Q: What does DFT-PBEsol give for LiCoN [Pmn21, No. 31]?
A: The energy of formation is -0.40 eV/atom.

Q: What does MS-PBEl give for HfRh5 [Cmmm, No. 65] (+3% biaxial strain in the (100) plane)?
A: The density of states within about 0.2 eV of the Fermi level is 1.059 states/eV per atom.